Calculated properties

Calculations on FeMo4 (I4/m) with DFT-PBEsol yield a volume of 14.6 Å³ per atom.
With DFT-PBEsol, we obtain for Cs2F6FeRb (I4/m) (spins ferromagnetic) a net moment of 0.50 μB per atom.
Calculations on ordered InP0.5Sb0.5 (P-4m2) (at 6 GPa) with r2SCAN+SOC yield a density of states within about 0.2 eV of the Fermi level of 0.346 states/eV per atom and a mean Fermi velocity of 10.68 10⁵ m/s.
With GFN1-xTB (tight binding), we obtain for O2Ti-II (Pbcn) a shear modulus (Hill average) of 85.32 GPa, a Young's modulus (Hill average) of 214.5 GPa, a Poisson's ratio (Hill average) of 0.257, a longitudinal speed of sound in a polycrystal of 7.352 km/s and a transverse speed of sound in a polycrystal of 4.204 km/s. Experimentally, O2Ti (phase not stated) has a shear modulus of 112 GPa, a Young's modulus of 282 GPa, a Poisson's ratio of 0.27 and a longitudinal speed of sound of 9.26 km/s (298 K). Experimentally, O2Ti (rutile, P42/mnm) has a transverse speed of sound of 5.137 km/s (single crystal, 298 K, Hill average from single-crystal constants, ultrasonic pulse).
With DFT-PBEsol, we obtain for PbZrSn2O7 (P21/m) a calculated band gap of 2.24 eV.
Calculations on Co6RhRu (Pmm2) (+2% biaxial strain in the (001) plane, other dimensions held) with DFT-PBEsol (remark: doubtful) yield an energy relative to the unstrained cell of 15.00 meV/atom.
With PET-MAD-S 1.6+D3(BJ) (machine-learned potential), we obtain for Bi2ClITe2 (P3m1) a shear modulus (Hill average) of 11.53 GPa, a Young's modulus (Hill average) of 29.35 GPa, an elastic constant C11 of 44.56 GPa, an elastic constant C12 of 17.68 GPa, an elastic constant C13 of 13.30 GPa and an elastic constant C33 of 25.35 GPa.
Calculations on ZrMoSnSe6 (P3m1) with PBEsol+DMFT yield a largest lasting moment of a d shell in the paramagnet of 0.605 μB, a largest instantaneous moment of a d shell of 1.994 μB and a mass enhancement of the quasiparticles of 1.464.
Calculations on AgAl5Ni4 (P4/mmm) with PET-OMat-S (machine-learned potential) yield a volume of 12.9 Å³ per atom.
Calculations on BiFr3 (P6_3/mmc) with mBEEF (remark: doubtful: it includes the strain energy of another functional's geometry) yield an energy of formation of -0.34 eV per atom.
Calculations on Mn3Nb2Ta (I4/mmm) with DFT-PBEsol yield an energy of formation of -0.20 eV per atom.
With LAK, we obtain for BiIn2O6Sc (P-6m2) a hole mass (harmonic mean over directions) of 1.740 m_e.
Calculations on MgNi5Sn (P4/mmm) with hybrid DFT (HSE06) yield an elastic constant C33 of 209.2 GPa, an elastic constant C44 of 78.45 GPa and a Poisson's ratio (Hill average) of 0.331.
With PBEsol+SOC, we obtain for Al3Cu2Hf3Ir (P-62m) (at 12 GPa) a density of states within about 0.2 eV of the Fermi level of 0.675 states/eV per atom.
With HSE12s, we obtain for C2N2S3 (Pnma) (at 6 GPa) a calculated band gap of 3.34 eV.
Calculations on CoPt4 (I4/mmm) with DFT-PBEsol yield an energy of formation of -0.05 eV per atom.